DFT results

Zr4NiCu in P4/mcc; r²SCAN+SOC; D(E) averaged from about 0.4 eV below to about 0.4 eV above EF: 1.114 states/eV per atom